Simulation summary

Task: estimate the r2SCAN + spin-orbit coupling result for Bi2Te3 [Fmm2] (remark: The undoped crystal's own electrons and holes change the coefficient by 10 μV/K or more up to 10¹⁹ per cm³ at 300 K, up to 10²⁰ at 600 K and up to 10²⁰ at 900 K, and the second set's often at heavier doping and lower temperature too. Those values, of which some even have their sign reversed, hang on the gap, and on giving electrons and holes the same relaxation time. r2SCAN usually makes a gap too narrow. HSE06 gives these bands a gap of 0.18 eV).
Answer: undoped Seebeck coefficient with scattering by density of states (300 K) -263 μV/K, undoped Seebeck coefficient with scattering by density of states (600 K) -172 μV/K and undoped Seebeck coefficient with scattering by density of states (900 K) -136 μV/K

Task: estimate the r2SCAN + spin-orbit coupling result for epsilon-indium(II) selenide [P-6m2, hexagonal] (remark: The undoped crystal's own electrons and holes change the coefficient by 10 μV/K or more up to 10¹⁸ per cm³ at 900 K, and the second set's often at heavier doping and lower temperature too. Those values hang on the gap, and on giving electrons and holes the same relaxation time. r2SCAN usually makes a gap too narrow. HSE06 gives these bands a gap of 1.13 eV).
Answer: undoped Seebeck coefficient with scattering by density of states (600 K) -671 μV/K and undoped Seebeck coefficient with scattering by density of states (900 K) -457 μV/K

Q: What does r2SCAN + spin-orbit coupling give for Cu3TaTeSe2S [Cm, monoclinic]?
A: The undoped Seebeck coefficient with scattering by density of states (900 K) is 707 μV/K.

Q: What does r2SCAN + spin-orbit coupling give for klockmannite copper monoselenide [P6_3/mmc, hexagonal] (remark: The undoped crystal's own electrons and holes change the coefficient by 10 μV/K or more up to 10²¹ per cm³ at 300 K, up to 10²¹ at 600 K and up to 10²¹ at 900 K, and the second set's often at heavier doping and lower temperature too. Those values hang on the overlap, and on giving electrons and holes the same relaxation time. r2SCAN can close a real gap)?
A: The undoped Seebeck coefficient with scattering by density of states (300 K) is 1 μV/K, the undoped Seebeck coefficient with scattering by density of states (600 K) is 2 μV/K and the undoped Seebeck coefficient with scattering by density of states (900 K) is 2 μV/K.